DFT results

We ran PET-OMAD-S (machine-learned potential) on AlInP2 (space group Cm) and found that its mixing enthalpy with respect to P63mc InP and P63mc AlP is 1.787 meV/atom.